Calculated properties

* rhodium (111) surface, bare before adsorption, with 8.0 × 10¹⁴ I atoms/cm² adsorbed, A = 0.75 nm² per surface cell: r2SCAN+rVV10 (remark: from a provisional projection; r2SCAN+rVV10's magnetism here may be an artefact) average I–Rh ICOHP of added I bonded to 1 Rh -1.77 eV, ICOBI_avg (I–Rh) for added I with 1 I–Rh bonds 0.34